{"compound": "substitutional C at the Co site 0.1 Å below the Co/Si-terminated CoSi(100) surface", "system": "C shifts off the site during geometry optimization", "method": "rev-vdW-DF2", "perpendicular height of carbon measured from the outermost atoms of the clean surface [Å]": -0.07, "C offset from the lattice site [Å]": 2.03, "shortest C–Si distance [Å]": 1.77, "shortest C–Co distance [Å]": 1.94, "Bader charge of the carbon atom [e]": -1.83, "maximum displacement of the host atoms [Å]": 0.67}